Relaxed structures from a DFT study of the gas-phase abstraction Ga(C2H5)3 + F → Ga(C2H4)(C2H5)2 + HF

They can include metastable forms and fragments. Learned potentials proposed many of the starting structures.

The reactants' complex (6 C, 1 F, 1 Ga and 15 H atoms, doublet), relaxed in ωB97X-D3(BJ):
23
pbc="F F F"
Ga -0.176 -0.707 -0.566
C 0.774 -1.785 0.781
H 0.465 -2.832 0.613
H 1.853 -1.753 0.565
C 0.485 -1.378 2.23
H -0.595 -1.402 2.453
H 0.981 -2.043 2.958
H 0.833 -0.353 2.444
C -2.065 -0.158 -0.664
H -2.365 0.287 0.301
H -2.653 -1.089 -0.753
C -2.389 0.783 -1.828
H -3.467 1.007 -1.894
H -2.076 0.352 -2.792
H -1.866 1.749 -1.729
C 0.795 1.491 -0.012
H 0.245 1.647 0.923
H 0.334 1.896 -0.92
C 2.268 1.274 0.013
H 2.587 0.696 0.893
H 2.609 0.763 -0.9
H 2.79 2.251 0.054
F 0.634 -0.696 -2.171
